Simulation summary

α-PbO2-type SnO2 in Pbcn, +1% biaxial strain in the (010) plane; LDA; energy relative to the unstrained cell 2.328 meV/atom; mean in-plane stress, positive in tension 3.092 GPa
InBN$_2$ in Pmmn; rev-vdW-DF2; mean electron mass 0.24 electron masses
MnZnSSe in Cm; PBE; volume 22.4 Å³ per atom
SbTiO$_3$ in P4mm; rSCAN; density of states within about 0.2 eV of the Fermi level 0.217 states/eV per atom; spin polarisation near the Fermi level 78.68 %; largest spin moment on one atom 0.735 μB
CdZnS$_2$ in Cm, sheared by +5.4% between the [100] and [010] axes; PBE0@PBE; calculated band gap 3.20 eV
Mg$_3$Au in P6$_3$/mmc, (0001) biaxial strain, ε = -1.6%; EAM (force field); energy relative to the unstrained cell 4.648 meV/atom; mean in-plane stress, positive in tension -2.122 GPa
MgPb3O4 in I4mm, +2.25% biaxial strain in the (001) plane; rev-vdW-DF2; mean electron mass 0.47 electron masses
FeMn$_2$CGe in P4/mmm, in the FeMn$_2$CSn lattice; PBEsol; density of states within about 0.2 eV of the Fermi level 0.913 states/eV per atom; spin polarisation near the Fermi level -5.11 %; largest spin moment on one atom 1.421 μB
Ba$_2$Zr$_6$BCl$_{17}$ in I4/m, at p = 0.5 GPa; PBE0@PBE; calculated smallest direct gap 2.452 eV
CoCuAl2 in P-6m2; EAM (force field) (remark: doubtful: it relaxed to a cell whose proportions differ from the given one's by over 8%); volume 14.0 Å³ per atom
BaAg$_2$ZrTe$_4$ in Cmm2, uniaxially strained by -0.5% along [010]; PBE; longest distance from Ba to its first shell of neighbours 3.782 Å; mean transverse strain 0.066 %
Co5Cu3 in P-6m2, -2.4% biaxial strain in the (0001) plane; PBE; lattice constant a 2.455 Å; lattice constant c 16.82 Å; density 9.181 g/cm³; mean distance to the nearest neighbour 2.455 Å; shortest distance from Cu to its first shell of neighbours 2.455 Å; longest distance from Cu to its first shell of neighbours 2.601 Å
MgSeO$_4$ in Cmcm; PBEsol; elastic Debye temperature 477.7 K
Na$_2$H$_8$AsPO$_{10}$ in Pm; LAK (remark: doubtful); hole mass (harmonic mean over directions) 7.781 m_e
AgInCuSn in Pmn2$_1$; r2SCAN; calculated band gap 0.00 eV
SmMn3FeSi in P6/mmm; PBE; lattice constant a 5.249 Å; lattice constant c 7.583 Å